{"formula": "Ba6PdPtIn", "sg": "P312", "xc": "r²SCAN", "plasma frequency ω_p [eV]": 1.68, "rms Fermi velocity ⟨v_F²⟩^(1/2) [×10⁵ m/s]": 2.96, "resistivity–mean free path product (ρλ) [×10⁻¹⁶ Ω m²]": 53.9, "smallest principal plasma frequency [eV]": 1.58, "ħω_p (max) [eV]": 1.87, "resistivity–mean free path product along the best axis [×10⁻¹⁶ Ω m²]": 42.5}
{"formula": "Zn3Ir4Nb", "sg": "No. 123", "xc": "r²SCAN", "plasma frequency ω_p [eV]": 4.65, "rms Fermi velocity ⟨v_F²⟩^(1/2) [×10⁵ m/s]": 7.65, "resistivity–mean free path product (ρλ) [×10⁻¹⁶ Ω m²]": 17.9, "smallest principal plasma frequency [eV]": 4.38, "ħω_p (max) [eV]": 5.14, "resistivity–mean free path product along the best axis [×10⁻¹⁶ Ω m²]": 14.5}
{"formula": "Fe4ScYB4", "sg": "No. 123", "xc": "r²SCAN", "plasma frequency ω_p [eV]": 2.78, "rms Fermi velocity ⟨v_F²⟩^(1/2) [×10⁵ m/s]": 3.21, "resistivity–mean free path product (ρλ) [×10⁻¹⁶ Ω m²]": 21.4, "smallest principal plasma frequency [eV]": 1.41, "ħω_p (max) [eV]": 3.26, "resistivity–mean free path product along the best axis [×10⁻¹⁶ Ω m²]": 15.7}
{"formula": "AuPd3La2Ge4", "sg": "No. 115", "xc": "r²SCAN", "plasma frequency ω_p [eV]": 4.74, "rms Fermi velocity ⟨v_F²⟩^(1/2) [×10⁵ m/s]": 6.30, "resistivity–mean free path product (ρλ) [×10⁻¹⁶ Ω m²]": 14.2, "smallest principal plasma frequency [eV]": 3.74, "ħω_p (max) [eV]": 5.17, "resistivity–mean free path product along the best axis [×10⁻¹⁶ Ω m²]": 12.1}
{"formula": "AgNi9Fe2", "sg": "No. 123", "xc": "r²SCAN", "plasma frequency ω_p [eV]": 6.12, "rms Fermi velocity ⟨v_F²⟩^(1/2) [×10⁵ m/s]": 5.01, "resistivity–mean free path product (ρλ) [×10⁻¹⁶ Ω m²]": 8.89, "smallest principal plasma frequency [eV]": 5.81, "ħω_p (max) [eV]": 6.26, "resistivity–mean free path product along the best axis [×10⁻¹⁶ Ω m²]": 7.89}
{"formula": "SnPd3Sr2As4", "sg": "No. 115", "xc": "r²SCAN", "plasma frequency ω_p [eV]": 3.30, "rms Fermi velocity ⟨v_F²⟩^(1/2) [×10⁵ m/s]": 5.17, "resistivity–mean free path product (ρλ) [×10⁻¹⁶ Ω m²]": 25.2, "smallest principal plasma frequency [eV]": 1.70, "ħω_p (max) [eV]": 3.87, "resistivity–mean free path product along the best axis [×10⁻¹⁶ Ω m²]": 19.1}
{"formula": "Zn3Zr12Sc", "sg": "No. 123", "xc": "r²SCAN", "plasma frequency ω_p [eV]": 2.50, "rms Fermi velocity ⟨v_F²⟩^(1/2) [×10⁵ m/s]": 2.25, "resistivity–mean free path product (ρλ) [×10⁻¹⁶ Ω m²]": 19.8, "smallest principal plasma frequency [eV]": 2.28, "ħω_p (max) [eV]": 2.60, "resistivity–mean free path product along the best axis [×10⁻¹⁶ Ω m²]": 17.6}
{"formula": "TiCuGa", "sg": "P-6m2", "xc": "r²SCAN", "plasma frequency ω_p [eV]": 3.61, "rms Fermi velocity ⟨v_F²⟩^(1/2) [×10⁵ m/s]": 3.38, "resistivity–mean free path product (ρλ) [×10⁻¹⁶ Ω m²]": 13.4, "smallest principal plasma frequency [eV]": 2.72, "ħω_p (max) [eV]": 4.94, "resistivity–mean free path product along the best axis [×10⁻¹⁶ Ω m²]": 7.70}